DFT results

With DFT-PBE, we obtain for the (010) surface plane of M-type lutetium tantalate [C2/c] (film thickness 16.3 Å) a nearest-neighbor distance averaged over all atoms of 1.939 Å, a slab thickness d between the centres of the outermost atoms of 15.54 Å and a separation of the closest pair of atoms of 1.858 Å.

With rev-vdW-DF2, we obtain for an isolated sheet of Fe<sub>2</sub>PBr [P4mm] (N = 4 layers) a nearest-neighbor distance averaged over all atoms of 2.345 Å, a thickness d from the bottommost to the topmost atom of 20.79 Å and a mean interlayer distance of 5.816 Å.

With DFT (r2SCAN), we obtain for the (001) surface plane of alpha-cristobalite germanium dioxide [P4<sub>1</sub>2<sub>1</sub>2] (film thickness 12.6 Å) a nearest-neighbor distance averaged over all atoms of 1.726 Å, a slab thickness d between the centres of the outermost atoms of 11.78 Å and a separation of the closest pair of atoms of 1.628 Å.

With DFT-PBE, we obtain for the (0001) surface plane of Ir<sub>2</sub>Ni [P-3m1] (film thickness 6.4 Å) a nearest-neighbor distance averaged over all atoms of 2.571 Å, a slab thickness d between the centres of the outermost atoms of 4.090 Å and a separation of the closest pair of atoms of 2.571 Å.

Calculations on the (110) surface of rock-salt BaTe [Fm-3m] (12.3 Å film) with DFT-PBEsol yield a nearest-neighbor distance averaged over all atoms of 3.400 Å, a slab thickness d between the centres of the outermost atoms of 9.801 Å and a separation of the closest pair of atoms of 3.351 Å.

With rVV10, we obtain for an isolated sheet of SnGeBr<sub>2</sub>I<sub>2</sub> [P2/m] (N = 3 layers) a nearest-neighbor distance averaged over all atoms of 2.975 Å, a thickness d from the bottommost to the topmost atom of 17.23 Å and a mean interlayer distance of 6.652 Å.

With DFT-PBE, we obtain for the (100) surface plane of Cd<sub>2</sub>ZnS<sub>3</sub> [I-4m2] (film thickness 6.1 Å) a nearest-neighbor distance averaged over all atoms of 2.421 Å, a slab thickness d between the centres of the outermost atoms of 4.421 Å and a separation of the closest pair of atoms of 2.320 Å.

Calculations on the (110) surface of antifluorite Mg2Sn [Fm-3m] (4.8 Å film) with DFT-PBEsol yield a nearest-neighbor distance averaged over all atoms of 2.878 Å, a slab thickness d between the centres of the outermost atoms of 2.580 Å and a separation of the closest pair of atoms of 2.878 Å.

With r2SCAN+D3(BJ), we obtain for an isolated sheet of beta-gallium telluride (N = 3 layers) a nearest-neighbor distance averaged over all atoms of 2.545 Å, a thickness d from the bottommost to the topmost atom of 22.01 Å and a mean interlayer distance of 8.530 Å.

Calculations on the (11-20) surface of AlB2-type VB2 [P6/mmm] (4.5 Å film) with DFT-PBE yield a nearest-neighbor distance averaged over all atoms of 1.899 Å, a slab thickness d between the centres of the outermost atoms of 3.018 Å and a separation of the closest pair of atoms of 1.711 Å.

Calculations on the (100) surface plane of tantalum arsenide (TaAs) [I4<sub>1</sub>md] (film thickness 3.5 Å) with DFT-PBE yield a nearest-neighbor distance averaged over all atoms of 2.542 Å, a slab thickness d between the centres of the outermost atoms of 4.990 Å and a separation of the closest pair of atoms of 2.496 Å.

Calculations on a sheet of Sb2S3 [C2/m] (2 layers) with PBE+D3(BJ) yield a nearest-neighbor distance averaged over all atoms of 2.508 Å, a thickness d from the bottommost to the topmost atom of 15.62 Å and a mean interlayer distance of 9.004 Å.

With DFT-PBEsol, we obtain for the (010) surface plane of AlIn<sub>5</sub>As<sub>6</sub> [Cm] (film thickness 19.1 Å) a nearest-neighbor distance averaged over all atoms of 2.560 Å, a slab thickness d between the centres of the outermost atoms of 17.70 Å and a separation of the closest pair of atoms of 2.464 Å.

Calculations on the (110) surface of MgO [F-43m] (11.2 Å film) with DFT (LDA) yield a nearest-neighbor distance averaged over all atoms of 1.922 Å, a slab thickness d between the centres of the outermost atoms of 9.508 Å and a separation of the closest pair of atoms of 1.859 Å.

Calculations on the (110) surface plane of rock salt strontium sulfide [Fm-3m] (film thickness 8.5 Å) with DFT (r2SCAN) yield a nearest-neighbor distance averaged over all atoms of 2.894 Å, a slab thickness d between the centres of the outermost atoms of 6.323 Å and a separation of the closest pair of atoms of 2.879 Å.

Calculations on the (100) surface of WHfO4 [Pmmm] (7.6 Å film) with DFT-PBEsol yield a nearest-neighbor distance averaged over all atoms of 1.948 Å, a slab thickness d between the centres of the outermost atoms of 6.381 Å and a separation of the closest pair of atoms of 1.889 Å.